Calculated properties

When the (1 0 1) surface plane of Cr3B2 (P4/mbm) (slab thickness = 6.3 Å) is calculated with PBEsol (remark: doubtful), the surface energy σ is 4.06 J m-2.
We ran HSE12 on the (11-20) surface plane of NbZr3C2N2 (R-3m) (slab thickness = 8.1 Å) (remark: doubtful: it includes the strain energy of another functional's geometry) and found that its surface energy σ is 3.17 J m-2.
We ran HSE06 on the (1 0 0) surface plane of Ba3SiCl2 (Immm) (slab thickness = 11.7 Å) (remark: doubtful: it includes the strain energy of another functional's geometry) and found that its surface energy σ is 0.56 J m-2.
We ran MACE-MPA-0 (machine-learned potential) on the (0 1 0) surface plane of WYB4 (Pbam) (slab thickness = 11.6 Å) and found that its surface energy σ is 2.31 J m-2.
We ran PBEsol on the (110) surface of TaCoCuAl (F-43m) (6.3 Å film) and found that its surface energy σ is 2.30 J m-2.
We ran PBEsol on the (1 1 0) surface plane of CuNiPdLa2 (P21/m) (slab thickness = 14.1 Å) and found that its surface energy σ is 1.24 J m-2.
When the (010) surface of Y3Si (Pnma) (13.6 Å film) is calculated with LDA (remark: doubtful: it includes the strain energy of another functional's geometry), the surface energy σ is 1.30 J m-2.
When the (1 0 0) surface plane of BeNaP (P4/nmm) (slab thickness = 5.6 Å) is calculated with N12-SX (remark: doubtful: it includes the strain energy of another functional's geometry), the surface energy σ is 0.75 J m-2.
When the (0 1 0) surface plane of Zr3ScY2N6 (C2/m) (slab thickness = 14.7 Å) is calculated with PBEsol, the surface energy σ is 2.56 J m-2.
When the (1 0 0) surface plane of Pd5V (Cmmm) (slab thickness = 7.7 Å) is calculated with LDA (remark: doubtful: it includes the strain energy of another functional's geometry), the surface energy σ is 2.40 J m-2.
When the (110) surface of Co4NiAl5 (P4/mmm) (8.0 Å film) is calculated with r2SCAN, the surface energy σ is 2.27 J m-2.
We ran PBEsol on the (1 1 0) surface plane of NbZr3HfN5 (I4mm) (slab thickness = 9.0 Å) (remark: doubtful: the cells may differ in a second way, such as a distortion that only some of them made, so their differences needn't come from the stated change) and found that its surface energy σ is 1.56 J m-2.
We ran r2SCAN on the (100) surface of B2NP (P-4m2) (13.0 Å film) and found that its surface energy σ is 1.13 J m-2.
When the (0 1 0) surface plane of MgBaSi (Pnma) (slab thickness = 7.1 Å) is calculated with LDA (remark: doubtful: it includes the strain energy of another functional's geometry), the surface energy σ is 0.89 J m-2.
We ran r2SCAN on the (0 1 0) surface plane of Pb3SSeTe (P21/m) (slab thickness = 8.7 Å) and found that its surface energy σ is 0.25 J m-2.
We ran MACE-MPA-0 (machine-learned potential) on the (10-11) surface plane of Co3Fe2 (R-3m) (slab thickness = 4.2 Å) (remark: not the ground state) and found that its surface energy σ is 2.40 J m-2.